{"compound": "KLiZnTe₂", "space_group": "I4̄m2", "system": "(100) surface plane, film 4.3 angstroms in thickness", "method": "HSE06", "ionization energy [eV]": 5.12}
{"compound": "La₃Fe₂Sn₇", "space_group": "P2/m", "method": "PBEsol", "lattice constant a [Å]": 4.620, "cell parameter along the b axis [Å]": 4.616, "c [Å]": 13.81}
{"compound": "In7GaSe8", "space_group": "P3m1", "system": "neutral In-on-Se antisite (site 7 of 8), 48-atom cell", "method": "r2SCAN+D4", "computed gap between the highest occupied and lowest unoccupied levels [eV]": 0.000}
{"compound": "dihafnium sulfide", "space_group": "P6₃/mmc", "system": "substitutional Re on the Hf site, 1 of 16 replaced", "method": "r2SCAN", "lattice constant a [Å]": 3.362, "c [Å]": 11.86, "average bond length at the dopant site (3 nearest neighbors) [Å]": 2.605, "ΔV_atom/V_atom [%]": -0.191}
{"compound": "HfZrMoZn", "space_group": "F4̄3m", "system": "(110) surface plane, film 4.7 angstroms in thickness", "method": "PET-OMAD-S (machine-learned potential)", "surface energy σ [J/m²]": 1.84}
{"compound": "ZnInAlTe₄", "space_group": "I4̄", "system": "substitutional Zr on the In site, 1 of 5 replaced", "method": "LDA", "remark": "doubtful: it includes the strain energy of another functional's geometry", "substitutional energy [eV]": 0.52}
{"compound": "Y₂MnS₄", "space_group": "Cmc2₁", "system": "substitutional As on the S site (site 4 of 4), 1 of 16 replaced", "method": "r2SCAN", "remark": "not the ground state", "substitutional energy [eV]": 2.85}
{"compound": "HfZr₃NbN₅", "space_group": "I4mm", "system": "substitutional F on the N site (next to 4 Hf, 1 Nb and 1 Zr), 1 of 25 replaced", "method": "r2SCAN+D3(BJ)+SOC", "remark": "doubtful: it includes the strain energy of another functional's geometry", "substitutional energy [eV]": 0.18}
{"compound": "Pb₃SnS₄", "space_group": "R3̄m", "system": "neutral Sn self-interstitial, supercell of 32 atoms", "method": "PBEsol", "total spin moment per cell [μ_B]": 0.098, "largest atomic spin magnetic moment [μ_B]": 0.009}
{"compound": "gallium tantalate", "space_group": "Pna2₁", "system": "(100) surface plane, film 8.4 angstroms in thickness", "method": "PBEsol", "electron affinity χ [eV]": 4.65}
{"compound": "Al2B2N3As", "space_group": "Cm", "system": "(010) surface, 5.3 Å film", "method": "HSE12s+SOC", "computed direct gap Eg,dir [eV]": 2.643}
{"compound": "Zr₃SiO", "space_group": "Cmcm", "method": "WC", "N(E) within ~0.4 eV of EF [states/eV per atom]": 0.454}
{"compound": "BaSrCd₃Hg", "space_group": "R3m", "method": "AM05", "remark": "doubtful: it includes the strain energy of another functional's geometry", "ΔE_mix vs. F4̄3m BaSrHg₄ and F4̄3m BaSrCd₄ [meV/atom]": -9.974}
{"compound": "Mn3Cu4Ge2", "space_group": "P-62m", "system": "(10-10) surface, 6.0 Å film", "method": "r2SCAN", "work function φ [eV]": 4.47}
{"compound": "NiSn₂", "space_group": "Fm3̄m", "system": "neutral Ni self-interstitial, Ni-rich environment, 24 atoms per supercell", "method": "r2SCAN+rVV10", "defect formation enthalpy ΔHf [eV]": 1.32}
{"compound": "PdFeCl₄", "space_group": "I4̄", "system": "neutral Pd vacancy, pure-element reservoirs, 24-atom supercell", "method": "MACE-MPA-0 (machine-learned potential)", "defect formation enthalpy ΔHf [eV]": -0.16}